Simulation summary

r²SCAN gives the barium ytterbium nickel oxide BaYb$_2$NiO$_5$ (space group Immm, #71) (remark: 4f moments left out) a largest spin moment on one atom of 1.640 μB.
When NiSO4 (Cmcm) is measured, the ordered moment is 2.1 μB (orthorhombic, for Ni, 4.2 K). r2SCAN+rVV10 gives NiSO4 (space group Cmcm) (remark: not the ground state) a largest spin moment on one atom of 1.733 μB.
AM05 predicts that the (010) facet of cesium rhodium oxide Cs$_4$RhO$_4$ (space group C2/m, #12) (9.9 Å film) has a largest spin moment on one atom of 1.467 μB.
rVV10 predicts that a 2D form of NpSeO$_5$ (space group P2$_1$/m, #11) (2 layers) (remark: doubtful: the run may have ended in a false, metastable or unconverged electronic or spin state) has a largest spin moment on one atom of 0.779 μB.
HSE gives U2O2Te (space group I4/mmm) a largest spin moment on one atom of 2.106 μB.
vdW-DF-cx predicts that $\mathrm{Se_{Ga}}$ in hexagonal GaYO$_3$ (space group P6$_3$cm, #185) (1 in 6) (remark: doubtful: differences from other cells or methods may come from unequal k-meshes, smearings or other settings) has a largest spin moment on one atom of 0.518 μB.
DFT-LDA gives the calcium manganese fluoride CaMnF$_6$ (space group R-3, #148) a largest spin moment on one atom of 2.627 μB.
r²SCAN predicts that $\mathrm{V_{Cs}}^{×}$ (9-fold site) in cesium iridium fluoride Cs$_3$IrF$_6$ (space group C2/m, #12) (30-atom cell) (remark: doubtful: differences from other cells or methods may come from unequal k-meshes, smearings or other settings) has a largest spin moment on one atom of 0.309 μB.
r²SCAN gives the (110) facet of Ta-Mn-Fe-Sn compound TaMnFeSn (space group F-43m, #216) (12.9 Å film) a largest spin moment on one atom of 3.775 μB.
HISS predicts that the Ir-Co-Ni compound Ir$_2$CoNi (space group I4/mmm, #139) has a largest spin moment on one atom of 2.309 μB.
HISS predicts that a (100) thin film of copper niobium oxide CuNb$_2$O$_6$ (about 11 Å thick (on the ordered crystal's own axes), with Se for the outermost O) has a largest spin moment on one atom of 0.791 μB.
HSE gives the lutetium copper oxide LuCu$_2$O$_4$ (space group I4$_1$/a, #88) a largest spin moment on one atom of 0.644 μB.
MVS predicts that the strontium iridium oxide Sr$_4$IrO$_6$ (space group R-3c, #167) (remark: doubtful: the run may have ended in a false, metastable or unconverged electronic or spin state) has a largest spin moment on one atom of 0.029 μB.
HSE03 gives the (001) facet of Cr$_2$TeO$_6$ (space group P4$_2$/mnm, #136) (9.1 Å film) a largest spin moment on one atom of 2.582 μB.
LDA+U gives Bi substituting for Ni (6-fold site) in Ni2Mo3O8 (space group P63mc) (1 in 4) (remark: doubtful: the cells may differ in a second way, such as a distortion that only some of them made, so their differences needn't come from the stated change) a largest spin moment on one atom of 1.702 μB.
DD-RSH-CAM gives the sodium manganese chloride NaMnCl$_3$ (space group R-3, #148) a largest spin moment on one atom of 4.689 μB.
r2SCAN+D4 gives the (001) facet of sodium copper fluoride NaCuF$_3$ (space group Pnma, #62) (8.1 Å film) a largest spin moment on one atom of 0.779 μB.
HSE predicts that Bi$_2$PrO$_4$Br (space group P4/mmm, #123) has a largest spin moment on one atom of 1.896 μB.
r²SCAN gives VKS$_2$O$_8$ (space group R-3, #148) a largest spin moment on one atom of 1.859 μB.
HSE03 gives the (001) facet of VSiO$_3$ (space group C2/c, #15) (9.9 Å film) (remark: not the ground state) a largest spin moment on one atom of 2.404 μB.
HISS predicts that the (001) facet of calcium cobalt fluoride CaCoF$_4$ (space group I4$_1$/a, #88) (10.9 Å film) has a largest spin moment on one atom of 2.693 μB.
HSE predicts that the titanium vanadium oxide TiVO$_4$ (space group Pmc2$_1$, #26) has a largest spin moment on one atom of 1.026 μB.
GGA-PBEsol gives the (110) surface of Mn4Fe2PtNi3 (space group P4mm) (6.0 Å film) (remark: doubtful) a largest spin moment on one atom of 3.633 μB.
r²SCAN predicts that $\mathrm{Pt_{Cu}}^{×}$ (site 3 of 3) in Pt-Ni-Cu compound PtNi$_2$Cu$_3$ (space group Cm, #8) (36-atom cell) has a largest spin moment on one atom of 0.665 μB.
HLE16 predicts that the (110) facet of FeLiSi$_2$O$_6$ pyroxene (space group C2/c, #15) (12.6 Å film) (remark: not the ground state) has a largest spin moment on one atom of 4.008 μB.
r²SCAN predicts that the sodium molybdenum thallium fluoride NaMoTl$_2$F$_6$ (space group Fm-3m, #225) has a largest spin moment on one atom of 1.966 μB.
r²SCAN gives KAgReBrCl5 (space group P1) a largest spin moment on one atom of 2.469 μB, an energy of mixing from KAgReCl6 and KAgReBr6 in the P312 structure of -1.075 meV/atom and a hole mass (harmonic mean over directions) of 2.700 m_e.
HSE predicts that the (100) facet of sodium vanadium bromide Na$_3$VBr$_6$ (space group C2, #5) (13.4 Å film) has a largest spin moment on one atom of 1.938 μB.
r²SCAN gives MnLi$_2$TeO$_6$ (space group R3, #146) a largest spin moment on one atom of 2.613 μB.
r²SCAN gives $\mathrm{As_{O}}$ (next to 1 W) in huanzalaite (WMgO$_4$) (1 in 16) (remark: doubtful: differences from other cells or methods may come from unequal k-meshes, smearings or other settings) a largest spin moment on one atom of 0.302 μB.
HSE gives the (100) facet of magnesium manganese copper sulfide MgMnCu$_2$S$_4$ (space group I-42m, #121) (5.3 Å film) a largest spin moment on one atom of 3.928 μB.
r²SCAN gives RbSmC2O6 (space group C2/c) a largest spin moment on one atom of 4.855 μB.